Calculations on Ga2Al4N3As3 in Cm with DFT (LDA) yield a volume of 15.7 Å³/atom.
Calculations on TlInK$_2$I$_6$ in R3 with PET-OMat-S (machine-learned potential) yield a lowest zone-centre optic mode frequency (negative when imaginary) of 26.68 cm⁻¹.
With GAM, we obtain for TlHBr in Immm (remark: without LO-TO splitting) a highest-frequency Γ mode without LO–TO splitting of 4371 cm⁻¹.
Calculations on Al$_2$CuTa in P4/mmm (lattice fixed to that of TaCuGa$_2$) with DFT-r2SCAN yield a mean nearest-neighbour distance of 2.726 Å and an avg. NN distance at the Al site (12 neighbors) of 2.743 Å.
With DFT-PBEsol, we obtain for VGaO$_4$ in C2/m (remark: doubtful: two programs disagree under PBEsol) a harmonic average of the effective mass of holes over crystal directions of 2.182 m0.
With DFT-PBEsol, we obtain for CsKAuP in P21/m a Debye temperature from elastic constants of 136.0 K.
Calculations on CuBC4N4 in P-43m (-2.4% biaxial strain in the (001) plane) with DFT-r2SCAN (remark: without LO-TO splitting) yield a highest-frequency Γ mode without LO–TO splitting of 2318 cm⁻¹.
With AM05, we obtain for Cd5ZnS2Te4 in P3m1 (remark: doubtful: the gap is so narrow that the bands may be inverted) a harmonic average of the effective mass of holes over crystal directions of 0.176 m0.